Computed values

Q: What does r²SCAN give for Zn2Cd3SeSTe3 in Cm, No. 8?
A: The ΔEf is -0.63 eV per atom.

Task: estimate the HSE result for Ga3InPAs3 in P3m1, No. 156.
Answer: ΔEf -0.40 eV per atom

Q: What does DFT-LDA give for Ga2AlInAs4 in Amm2, No. 38?
A: The ΔEf is -0.31 eV per atom.

Q: What does HSE give for InNaRb2F6 in I4/m, No. 87?
A: The ΔEf is -2.86 eV per atom.

Task: estimate the vdW-DF-C09 result for PbTi2Zr2As in I4mm, No. 107 (remark: doubtful: it includes the strain energy of another functional's geometry).
Answer: ΔEf -0.58 eV per atom

Task: estimate the PET-OMAD-S (machine-learned potential) result for PbSr3S4 in Pm-3m, No. 221.
Answer: ΔEf -1.80 eV per atom

Task: estimate the r²SCAN result for AgNa2PO4 in I-42m, No. 121.
Answer: ΔEf -1.97 eV per atom

Q: What does r2SCAN+rVV10 give for Ni6TaSi4 in P-6m2, No. 187?
A: The ΔEf is -0.53 eV per atom.

Task: estimate the HSE result for Pb2AcKSe4 in I4/mmm, No. 139.
Answer: ΔEf -1.28 eV per atom

Task: estimate the WC result for La2Zr2BiPb in Imma (remark: doubtful: it includes the strain energy of another functional's geometry).
Answer: ΔEf -0.53 eV per atom

Q: What does SCAN give for AgCuTi in P6_3/mmc, No. 194 (remark: doubtful: it includes the strain energy of another functional's geometry)?
A: The ΔEf is -0.02 eV per atom.

Q: What does GGA-PBEsol give for NaPt2S3 in R-3m?
A: The ΔEf is -0.65 eV per atom.

Task: estimate the HSE result for TaTl2NaO4 in Cm, No. 8.
Answer: ΔEf -1.86 eV per atom

Task: estimate the DFT-LDA result for Sn7Ge in I-42m (remark: doubtful: it includes the strain energy of another functional's geometry).
Answer: ΔEf 0.02 eV per atom

Task: estimate the HSE result for InCuTi2 in P4/mmm, No. 123.
Answer: ΔEf -0.19 eV per atom

Q: What does DFT-LDA give for PbSnCd2PSb3 in P1, No. 1 (remark: doubtful: it includes the strain energy of another functional's geometry)?
A: The ΔEf is 0.07 eV per atom.

Q: What does WC give for GaRu2W in P4/mmm, No. 123?
A: The ΔEf is -0.18 eV per atom.

Task: estimate the GGA-PBEsol result for SnHgAg2S2Te2 in C2, No. 5.
Answer: ΔEf -0.16 eV per atom

Task: estimate the DFT-LDA result for RuIrO4 in Cmmm, No. 65 (superlattice, 1/1 stacking).
Answer: ΔEf -1.40 eV per atom

Task: estimate the GGA-PBEsol result for AlTiAu2 in P4/mmm, No. 123.
Answer: ΔEf -0.44 eV per atom

Task: estimate the HSE result for Ga2Ag2TeSe3 in C2, No. 5.
Answer: ΔEf -0.53 eV per atom

Task: estimate the HSE result for SrAl2O4 in C2.
Answer: ΔEf -3.20 eV per atom
Measurements on SrAl2O4 (SOL-A) find a formation enthalpy of -559.4 kcal/mol (298 K).

Task: estimate the GGA-PBEsol result for AlInSrTe4 in P4/nbm, No. 125.
Answer: ΔEf -0.77 eV per atom

Task: estimate the GGA-PBEsol result for Ga4PtAu3 in P4/mmm, No. 123.
Answer: ΔEf -0.18 eV per atom